DFT results

compound	space group	case	method	remark	surface energy [J/m²]
AlN	Fm-3m	(001) surface, 4.0 Å film	GGA-PBE	doubtful: it includes the strain energy of another functional's geometry	1.22
Ge2SiC(11-20) surface	P3m1, trigonal	5.3 Å film	LDA	doubtful: it includes the strain energy of another functional's geometry	0.86
Al6Co2RhRu3(100) surface	P2/m, monoclinic	6.2 Å film	GGA-PBEsol	-	2.55
β-FeB(001) surface	-	8.0 Å film	BLYP	doubtful: it includes the strain energy of another functional's geometry	1.94
FeSb2	Pnnm	(001) surface, 6.6 Å film	PET-OMat-S (machine-learned potential)	-	0.91
rutile VO2	P42/mnm	(001) surface, 4.2 Å film	SevenNet-0 (machine-learned potential)	-	1.42
δ-Ni2Al3(0001) surface	-	4.9 Å film	PET-OMat-S (machine-learned potential)	-	1.58
hcp La	P63/mmc	(0001) surface, 9.1 Å film	GGA-PBE	-	0.75
PdNiSi2	P21	(100) surface, 13.5 Å film	MACE-MPA-0 (machine-learned potential)	-	1.06
PbGe(110) surface	F-43m, cubic	13.6 Å film	GGA-PBE	-	0.50
TiAl	C2/m	(001) surface, 8.6 Å film	EAM (force field)	-	1.19
α-Ga2O3(0001) surface	R-3c, rhombohedral	6.7 Å film	LDA	doubtful: it includes the strain energy of another functional's geometry	1.51